DFT results

## a 4-atom Mn cluster on Si(111), with one CH3 on each top Si atom, lowest form found, unreacted with the surface
HSE06+D3(BJ)//r2SCAN+rVV10 results
remark: the same calculation in r2SCAN+rVV10 missed its lab check; another search's cluster is lower in this method; rests on an intact structure that is metastable against reacting with the surface
Eb/n relative to isolated gas-phase atoms (positive = bound): 0.84 eV